Calculated properties

RbScS<sub>2</sub> in R-3m by r2SCAN with independent particles and HSE06's gap, where absorption reaches 1 per μm (remark: by direct transitions alone, 0.89 eV above the indirect gap) => photon energy at which the absorption coefficient reaches 1 μm⁻¹ 3.68 eV
Sn<sub>3</sub>Mo<sub>4</sub>Te<sub>8</sub>Cl<sub>6</sub> in P312 by r2SCAN+rVV10 with independent particles and HSE06's gap, where absorption reaches 1 per μm (remark: by direct transitions alone, 0.20 eV above the indirect gap) => photon energy at which the absorption coefficient reaches 1 μm⁻¹ 1.46 eV
chalcopyrite AgFeSe<sub>2</sub> in I-42d by r2SCAN+rVV10 => electron density-of-states effective mass 1.64 m_0, minimum directional electron effective mass 1.19 m_0, largest principal value of the conduction-band effective mass tensor 1.91 m_0, CB to CB+1 separation ΔE at the CBM k-point 0.18 eV, hole DOS mass 1.13 m_0, lowest hole effective mass in any crystal direction 0.68 m_0
anti-PbCl2-type Cs<sub>2</sub>Se by DFT (r2SCAN) => electron effective mass 0.32 m_0
LuSiB3O8 in P21/c by DFT (r2SCAN) => mean atomic volume 9.3 Å³ per atom
CsMg<sub>2</sub>InBr<sub>6</sub> in P-6m2 by DFT (r2SCAN) => E<sub>f</sub> -1.59 eV per atom
Ac<sub>2</sub>IrTl<sub>4</sub>In<sub>4</sub> in I4/mmm by DFT (r2SCAN) => magnetic moment 0.00 μB per atom
Ni3Be2Zn in Cmmm by DFT (r2SCAN) => magnetic moment 0.00 μB per atom